DFT results

C$_9$H$_{12}$F$_9$OP (space group R3c) / r2SCAN+rVV10 / E$_{hull}$ 212 meV atom⁻¹ / energy of cohesion 4.41 eV atom⁻¹ / theoretical density 1.82 g/cc
CuIn$_4$SbS$_8$ (space group R3m) / r²SCAN / copper 3d occupation number per atom 9.8 / Cu 3d-band center vs. E$_F$ (occupied states) -1.60 eV / indium 5s occupation number per atom 0.9 / In 5s-band center vs. E$_F$ (occupied states) -7.09 eV / indium 5p occupation number per atom 1.5 / antimony 5s occupation number per atom 1.9
Sr$_8$Rh$_2$P (space group C2/m) / r²SCAN / shortest Sr–P distance 2.96 Å / shortest Sr–Rh distance 2.99 Å
Y$_2$V$_2$Ge$_2$C (space group I4/mmm) / r²SCAN / mean atoms-in-molecules (AIM) charge on Y 1.60 e / mean atoms-in-molecules (AIM) charge on V 1.12 e / mean atoms-in-molecules (AIM) charge on Ge -1.77 e / mean atoms-in-molecules (AIM) charge on C -1.90 e
Y$_2$Au$_2$Zn$_3$ (space group C2/m) / r²SCAN / optical dielectric constant (real part, 633 nm) -10 / imaginary dielectric function ε$_2$(633 nm) 14
Bi$_2$CuO$_4$ (space group I4/mmm) / r2SCAN+U / oxygen 2p occupation number per atom 5.0 / normalized first moment of the occupied O 2p projected density of states about the VBM -2.73 eV
Tl4Tb3YS8 (space group R-3m) / r2SCAN+rVV10 (remark: 4f levels left out) / E$_{hull}$ 0.0 meV atom⁻¹ / theoretical density 6.58 g/cc / formation energy with SOC -1.700 eV atom⁻¹
Rb2V3O8 (space group P4bm) / r2SCAN+U / hole effective mass in the ab plane 5.2 m_e
CaMnO$_3$ (space group Pnma) / r2SCAN+U shifted to the HSE06 gap / calculated absorption onset relative to the band gap 0.02 eV / direct optical absorption onset E$_{onset}$ at 10 μm⁻¹ 2.66 eV / optical absorption coefficient for vertical transitions at a wavelength of 589 nm 0.00 per μm / ideal PCE at 0.5 μm absorber thickness (direct transitions only) 11.2 %
Y$_2$Ni$_3$CuGa$_4$ (space group P-4m2) / r²SCAN / optical absorption per unit volume of a small spherical particle in water between 400 and 700 nm 25 μm²/μm³ / optical absorption per unit volume of a small spherical particle in water between 700 and 1350 nm 5.6 μm²/μm³
Ba$_2$Co$_2$ClF$_7$ (space group P2$_1$/m) / r2SCAN+U / fluorine 2p occupation number per atom 5.8 / normalized first moment of the occupied F 2p projected density of states about the VBM -3.57 eV
Ba$_3$Pt$_7$Au$_2$ (space group R-3m) / r²SCAN / optical dielectric constant (real part, 633 nm) -2.1 / imaginary dielectric function ε$_2$(633 nm) 25